HSE06 predicts that a complex of aluminum at the magnesium position and a magnesium vacancy defect in periclase (MgO) (lowest-energy structure taken separately for each charge) (remark: the supercell may bias an open shell's anisotropy; not checked against measurements) has a transition level above the valence band top at a hydrostatic volume change of -1.5% (0/-1) of 0.741 eV, a transition level above the valence band top at a hydrostatic volume change of +1.5% (0/-1) of 0.728 eV, a transition level above the valence band top at -2% biaxial strain in the (001) plane in the most favourable orientation (0/-1) of 0.679 eV, a transition level above the valence band top at +2% biaxial strain in the (001) plane in the most favourable orientation (0/-1) of 0.693 eV, a transition level above the valence band top at -1% strain under uniaxial stress along [110] in the most favourable orientation (0/-1) of 0.695 eV and a transition level above the valence band top at +1% strain under uniaxial stress along [110] in the most favourable orientation (0/-1) of 0.692 eV.
HSE06 gives a complex of hafnium at the aluminum position and nitrogen at the oxygen position in α-Al₂O₃ (lowest-energy structure taken separately for each charge) (remark: the supercell may bias an open shell's anisotropy; not checked against measurements) a transition level above the valence band top at a hydrostatic volume change of -1.5% (0/-1) of 7.535 eV, a transition level above the valence band top at a hydrostatic volume change of +1.5% (0/-1) of 7.430 eV, a transition level above the valence band top at -2% biaxial strain in the (001) plane (0/-1) of 7.572 eV, a transition level above the valence band top at +2% biaxial strain in the (001) plane (0/-1) of 7.127 eV, a transition level above the valence band top at -1% strain under uniaxial stress along [100] in the most favourable orientation (0/-1) of 7.474 eV and a transition level above the valence band top at +1% strain under uniaxial stress along [100] in the most favourable orientation (0/-1) of 7.401 eV.
HSE06 gives Sn on Ge's site next to a vacancy of Ge in diamond-cubic Ge in Fd-3m (in its lowest form at each charge) a transition level above the valence band top at a hydrostatic volume change of -1.5% (-1/-2) of 0.309 eV, a transition level above the valence band top at a hydrostatic volume change of +1.5% (-1/-2) of 0.299 eV, a transition level above the valence band top at -2% biaxial strain in the (001) plane in the most favourable orientation (-1/-2) of 0.275 eV, a transition level above the valence band top at +2% biaxial strain in the (001) plane in the most favourable orientation (-1/-2) of 0.154 eV, a transition level above the valence band top at -1% strain under uniaxial stress along [110] in the most favourable orientation (-1/-2) of 0.231 eV and a transition level above the valence band top at +1% strain under uniaxial stress along [110] in the most favourable orientation (-1/-2) of 0.274 eV.
HSE06 predicts that a complex of an arsenic-on-gallium antisite and copper at the gallium position in zinc-blende GaAs in F4̄3m, No. 216 (lowest-energy structure taken separately for each charge) has a transition level above the valence band top at a hydrostatic volume change of -1.5% (+1/0) of 0.050 eV, a transition level above the valence band top at a hydrostatic volume change of +1.5% (+1/0) of 0.059 eV, a transition level above the valence band top at -2% biaxial strain in the (001) plane in the most favourable orientation (+1/0) of 0.038 eV, a transition level above the valence band top at -1% strain under uniaxial stress along [110] in the most favourable orientation (+1/0) of 0.045 eV and a transition level above the valence band top at +1% strain under uniaxial stress along [110] in the most favourable orientation (+1/0) of 0.039 eV.
HSE06 gives Al on Ge's site next to Si on Ge's site in rutile GeO2 in P42/mnm (in its lowest form at each charge) (remark: the supercell may bias an open shell's anisotropy; its two charges lie on unlike sites or axes; not checked against measurements) a transition level above the valence band top at a hydrostatic volume change of -1.5% (0/-1) of 0.371 eV, a transition level above the valence band top at a hydrostatic volume change of +1.5% (0/-1) of 0.406 eV, a transition level above the valence band top at -2% biaxial strain in the (001) plane (0/-1) of 0.360 eV, a transition level above the valence band top at +2% biaxial strain in the (001) plane (0/-1) of 0.434 eV, a transition level above the valence band top at -1% strain under uniaxial stress along [100] (0/-1) of 0.391 eV and a transition level above the valence band top at +1% strain under uniaxial stress along [100] (0/-1) of 0.400 eV.
HSE06 predicts that a complex of calcium at the yttrium position and calcium at the yttrium position in C-type Y₂O₃ (lowest-energy structure taken separately for each charge) (remark: the pair may not be bound; not checked against measurements) has a transition level above the valence band top at a hydrostatic volume change of -1.5% (0/-2) of 1.117 eV, a transition level above the valence band top at a hydrostatic volume change of +1.5% (0/-2) of 1.125 eV, a transition level above the valence band top at -2% biaxial strain in the (001) plane in the most favourable orientation (0/-2) of 1.164 eV, a transition level above the valence band top at +2% biaxial strain in the (001) plane in the most favourable orientation (0/-2) of 1.183 eV, a transition level above the valence band top at -1% strain under uniaxial stress along [110] in the most favourable orientation (0/-2) of 1.140 eV and a transition level above the valence band top at +1% strain under uniaxial stress along [110] in the most favourable orientation (0/-2) of 1.138 eV.
HSE06 gives a complex of gallium at the silicon position and vanadium at the silicon position in 4H-SiC (lowest-energy structure taken separately for each charge) (remark: not checked against measurements) a transition level above the valence band top at a hydrostatic volume change of -1.5% (0/-1) of 1.613 eV, a transition level above the valence band top at a hydrostatic volume change of +1.5% (0/-1) of 1.517 eV, a transition level above the valence band top at -2% biaxial strain in the (001) plane (0/-1) of 1.604 eV, a transition level above the valence band top at +2% biaxial strain in the (001) plane (0/-1) of 1.359 eV, a transition level above the valence band top at -1% strain under uniaxial stress along [100] in the most favourable orientation (0/-1) of 1.513 eV and a transition level above the valence band top at +1% strain under uniaxial stress along [100] in the most favourable orientation (0/-1) of 1.506 eV.
HSE06 gives In on Hf's site next to Nb on Hf's site in monoclinic HfO2 in P21/c (in its lowest form at each charge) (remark: the supercell may bias an open shell's anisotropy; its two charges lie on unlike sites or axes; not checked against measurements) a transition level above the valence band top at a hydrostatic volume change of -1.5% (0/-1) of 4.062 eV, a transition level above the valence band top at a hydrostatic volume change of +1.5% (0/-1) of 3.956 eV, a transition level above the valence band top at -2% biaxial strain in the (001) plane (0/-1) of 4.193 eV, a transition level above the valence band top at +2% biaxial strain in the (001) plane (0/-1) of 3.870 eV, a transition level above the valence band top at -1% strain under uniaxial stress along [100] (0/-1) of 4.054 eV and a transition level above the valence band top at +1% strain under uniaxial stress along [100] (0/-1) of 3.944 eV.
HSE06 predicts that gold at the zinc position in zinc-blende ZnSe in F4̄3m, No. 216 (lowest-energy structure taken separately for each charge) (remark: not checked against measurements) has a transition level above the valence band top at a hydrostatic volume change of -1.5% (0/-1) of 0.711 eV, a transition level above the valence band top at a hydrostatic volume change of +1.5% (0/-1) of 0.706 eV, a transition level above the valence band top at -2% biaxial strain in the (001) plane in the most favourable orientation (0/-1) of 0.710 eV, a transition level above the valence band top at +2% biaxial strain in the (001) plane in the most favourable orientation (0/-1) of 0.716 eV, a transition level above the valence band top at -1% strain under uniaxial stress along [110] in the most favourable orientation (0/-1) of 0.688 eV and a transition level above the valence band top at +1% strain under uniaxial stress along [110] in the most favourable orientation (0/-1) of 0.712 eV.
HSE06 gives S on O's site next to S on O's site in α-quartz SiO2 in P3221 (in its lowest form at each charge) (remark: the supercell may bias an open shell's anisotropy; depends on the cell's size; not checked against measurements) a transition level above the valence band top at a hydrostatic volume change of -1.5% (+2/+1) of 1.562 eV, a transition level above the valence band top at a hydrostatic volume change of +1.5% (+2/+1) of 1.474 eV, a transition level above the valence band top at -2% biaxial strain in the (001) plane (+2/+1) of 1.549 eV, a transition level above the valence band top at +2% biaxial strain in the (001) plane (+2/+1) of 1.461 eV, a transition level above the valence band top at -1% strain under uniaxial stress along [100] in the most favourable orientation (+2/+1) of 1.528 eV and a transition level above the valence band top at +1% strain under uniaxial stress along [100] in the most favourable orientation (+2/+1) of 1.497 eV.
HSE06 gives a complex of yttrium at the aluminum position and zirconium at the aluminum position in 2H-AlN (lowest-energy structure taken separately for each charge) (remark: its two charges lie on unlike sites or axes; not checked against measurements) a transition level above the valence band top at a hydrostatic volume change of -1.5% (0/-1) of 4.947 eV, a transition level above the valence band top at a hydrostatic volume change of +1.5% (0/-1) of 4.901 eV, a transition level above the valence band top at -2% biaxial strain in the (001) plane (0/-1) of 5.229 eV, a transition level above the valence band top at +2% biaxial strain in the (001) plane (0/-1) of 4.645 eV, a transition level above the valence band top at -1% strain under uniaxial stress along [100] in the most favourable orientation (0/-1) of 4.984 eV and a transition level above the valence band top at +1% strain under uniaxial stress along [100] in the most favourable orientation (0/-1) of 4.881 eV.
HSE06 predicts that a complex of scandium at the hafnium position and tungsten at the hafnium position in ordered Hf₀.₅Zr₀.₅O₂ in Pc, No. 7 (chemically ordered alloy, most stable configuration at every charge state) (remark: the supercell may bias an open shell's anisotropy; not checked against measurements) has a transition level above the valence band top at a hydrostatic volume change of -1.5% (0/-1) of 3.706 eV, a transition level above the valence band top at a hydrostatic volume change of +1.5% (0/-1) of 3.624 eV, a transition level above the valence band top at -2% biaxial strain in the (001) plane (0/-1) of 3.736 eV, a transition level above the valence band top at -1% strain under uniaxial stress along [100] (0/-1) of 3.638 eV and a transition level above the valence band top at +1% strain under uniaxial stress along [100] (0/-1) of 3.682 eV.
HSE06 predicts that Al on Si's site next to Pt on Si's site in diamond cubic Si in Fd-3m (in its lowest form at each charge) has a transition level above the valence band top at a hydrostatic volume change of -1.5% (+1/0) of 0.352 eV, a transition level above the valence band top at a hydrostatic volume change of +1.5% (+1/0) of 0.357 eV, a transition level above the valence band top at -2% biaxial strain in the (001) plane in the most favourable orientation (+1/0) of 0.171 eV, a transition level above the valence band top at +2% biaxial strain in the (001) plane in the most favourable orientation (+1/0) of 0.123 eV, a transition level above the valence band top at -1% strain under uniaxial stress along [110] in the most favourable orientation (+1/0) of 0.253 eV and a transition level above the valence band top at +1% strain under uniaxial stress along [110] in the most favourable orientation (+1/0) of 0.255 eV.
HSE06 gives a substitutional platinum dopant in C in Fd3̄m, No. 227 (lowest-energy structure taken separately for each charge) (remark: the spin is unsure) a transition level above the valence band top at a hydrostatic volume change of -1.5% (+1/0) of 2.451 eV, a transition level above the valence band top at a hydrostatic volume change of +1.5% (+1/0) of 2.404 eV, a transition level above the valence band top at -2% biaxial strain in the (001) plane in the most favourable orientation (+1/0) of 2.183 eV, a transition level above the valence band top at +2% biaxial strain in the (001) plane in the most favourable orientation (+1/0) of 1.935 eV, a transition level above the valence band top at -1% strain under uniaxial stress along [110] in the most favourable orientation (+1/0) of 2.329 eV and a transition level above the valence band top at +1% strain under uniaxial stress along [110] in the most favourable orientation (+1/0) of 2.195 eV.
HSE06 predicts that C on O's site next to Cl on O's site in monoclinic ZrO2 in P21/c (in its lowest form at each charge) (remark: the supercell may bias an open shell's anisotropy; unreliable, as a carrier is only weakly bound; not checked against measurements) has a transition level above the valence band top at a hydrostatic volume change of -1.5% (-1/-2) of 5.054 eV, a transition level above the valence band top at a hydrostatic volume change of +1.5% (-1/-2) of 5.310 eV, a transition level above the valence band top at +2% biaxial strain in the (001) plane (-1/-2) of 4.855 eV, a transition level above the valence band top at -1% strain under uniaxial stress along [100] (-1/-2) of 5.139 eV and a transition level above the valence band top at +1% strain under uniaxial stress along [100] (-1/-2) of 5.263 eV.
HSE06 gives osmium at the gallium position in wurtzite GaN (lowest-energy structure taken separately for each charge) (remark: not checked against measurements) a transition level above the valence band top at a hydrostatic volume change of -1.5% (+2/+1) of 0.980 eV, a transition level above the valence band top at a hydrostatic volume change of +1.5% (+2/+1) of 1.027 eV, a transition level above the valence band top at -2% biaxial strain in the (001) plane (+2/+1) of 0.886 eV, a transition level above the valence band top at +2% biaxial strain in the (001) plane (+2/+1) of 0.987 eV, a transition level above the valence band top at -1% strain under uniaxial stress along [100] in the most favourable orientation (+2/+1) of 0.949 eV and a transition level above the valence band top at +1% strain under uniaxial stress along [100] in the most favourable orientation (+2/+1) of 0.992 eV.